Computed values

crystal & symmetry & functional & result & measured \\
\hline
NaAgZnF4 & Imma & DFT (r2SCAN) & energy spacing of the two uppermost valence bands 0.00 eV & - \\
tetragonal CdSe & P4$_2$/mnm & hybrid DFT (HSE06) & computed lowest direct bandgap 1.69 eV; computed band-gap energy (incl. SOC) 1.55 eV; computed lowest direct bandgap including spin-orbit interaction 1.55 eV & CdSe (P63mc): band gap = 1.7 eV (bulk); CdSe (phase not stated): band gap = 1.74 eV (bulk, direct) \\
monoclinic Ti$_4$Co$_2$Ni$_3$ & C2/m & DFT (r2SCAN) & occupation n_3d per Ti atom 3.0; normalized first moment of the occupied Ti 3d projected density of states about E$_F$ -2.22 eV; occupation n_3d per Co atom 7.8; normalized first moment of the occupied Co 3d projected density of states about E$_F$ -2.49 eV; occupation n_3d per Ni atom 8.8; normalized first moment of the occupied Ni 3d projected density of states about E$_F$ -2.34 eV & - \\
monoclinic Sr$_2$Sb$_3$ & P2$_1$/c & r²SCAN+rVV10 & shear modulus of elasticity 21.9 GPa; elastic modulus 54.6 GPa; negative ratio of transverse to axial strain 0.25; theoretical density 5.42 g/cm3; bulk modulus B 36.0 GPa; universal anisotropy index A^U 0.11 & - \\
rhombohedral Zr$_2$CoZn$_{16}$ & R3m & r²SCAN + SOC & Co orbital moment for magnetization along the c axis 0.078 Bohr magnetons; orbital moment μ$_L$ of Co for spins parallel to the a axis 0.079 Bohr magnetons & - \\
tetragonal Ca$_2$CuAl$_4$Ge$_2$ & I4/mmm & DFT (r2SCAN) & interband ε$_2$ averaged over 800–2500 nm 12 & - \\
CeAu2In & Fm-3m & DFT (r2SCAN) & real permittivity ε′ at 633 nm -7.7; imaginary dielectric function ε$_2$(633 nm) 10 & - \\
tetragonal LaNiRhSn$_2$ & P4/nmm & DFT (r2SCAN) & enthalpy of formation -0.68 eV per atom & - \\
tetragonal Cr$_2$Pd$_9$Sb & P4/mmm & DFT (r2SCAN) & magnitude of the spin contribution to the chromium magnetic moment in the presence of SOC 3.43 Bohr magnetons & - \\
4H-AlN & - & GW (G₀W₀@r²SCAN) & computed bandgap 6.11 eV & AlN (4H, P63mc): band gap = 5.9 eV (film, 298 K, approximate value, epitaxial layer on 4H-SiC, reflectance spectra) \\
BaZnV2O7 (barium zinc divanadate) & P21/c & DFT (r2SCAN) & C$_{11}$ 111 GPa; C$_{12}$ 55.7 GPa; C$_{13}$ 13.0 GPa; C$_{22}$ 118 GPa; C$_{23}$ 36.1 GPa; C$_{33}$ 71.0 GPa & - \\
Pu2H2Br3Cl & P3m1 & r²SCAN+rVV10 & volume per atom 22.8 Å3/atom & - \\
YMoFe11 & Imm2 & DFT (r2SCAN) & N(E$_F$) 0.65 per eV per atom & - \\
Mg2Ag3Zn3 & Pmmm & DFT (r2SCAN) & imaginary part of the dielectric constant due to interband transitions at 3 eV 8.6; imaginary part of the dielectric constant due to interband transitions at 5 eV 2.2 & - \\
cubic Pd$_4$SnSe$_8$ & F$\bar{4}$3m & DFT (r2SCAN) & occupation n_4d per Pd atom 8.8; normalized first moment of the occupied Pd 4d projected density of states about E$_F$ -3.79 eV; occupation n_5s per Sn atom 1.5; normalized first moment of the occupied Sn 5s projected density of states about E$_F$ -7.57 eV; occupation n_5p per Sn atom 2.0; occupation n_4p per Se atom 4.3 & - \\
rhombohedral TlBa$_3$RhO$_6$ & R$\bar{3}$c & r²SCAN shifted to the HSE06 gap & computed energy difference ΔE (absorption onset minus band gap) 0.69 eV; E$_{onset}$ (direct absorption, α = 10/μm) 2.82 eV; absorption coefficient at 589 nm from direct transitions 0.00 per μm; theoretical maximum power conversion efficiency of a 0.5 μm thick solar cell from direct absorption 7.5 % & - \\
tetragonal Nb$_3$CrMn$_2$ & P4/mmm & DFT (r2SCAN) & R(450 nm) 61 %; R(550 nm) 61 %; R(633 nm) 59 %; R(650 nm) 59 % & - \\
cubic La$_{12}$Ir$_6$Sn & Im$\bar{3}$ & DFT (r2SCAN) & R(450 nm) 48 %; R(550 nm) 51 %; R(633 nm) 55 %; R(650 nm) 56 % & - \\
trigonal Mn$_4$FeGe$_3$ & P$\bar{3}$1m & DFT (r2SCAN) & nearest-neighbour bond length d(Mn–Fe) 2.47 angstrom; nearest-neighbour bond length d(Mn–Ge) 2.48 angstrom & - \\
orthorhombic Ba$_2$ZnBi$_3$ & Pmm2 & r²SCAN+rVV10 & perceptual lightness L* 74; CIELAB red-green coordinate a* 0.00; b* (CIELAB color) 0.00; CIELAB chroma 1 & - \\
tetragonal TiFeNi$_2$ & P4/mmm & DFT (r2SCAN) & shear modulus of elasticity 96.5 GPa; elastic modulus 247 GPa; negative ratio of transverse to axial strain 0.28; theoretical density 7.80 g/cm3; bulk modulus B 186 GPa; universal anisotropy index A^U 1.1 & - \\
tetragonal Cs$_3$W$_2$OCl$_{10}$ & I4/mmm & r²SCAN+U+rVV10 & average Bader charge of Cs 0.89 e; average Bader charge of W 2.38 e; average Bader charge of O -1.03 e; average Bader charge of Cl -0.64 e & - \\
Cs2SrCaBi2 & P-4m2 & r²SCAN+rVV10 & energy spacing of the two uppermost valence bands 0.00 eV & - \\
orthorhombic AsPSe$_3$ & Ima2 & r²SCAN+rVV10 & average Bader charge of As 0.58 e; average Bader charge of P 0.37 e; average Bader charge of Se -0.32 e & - \\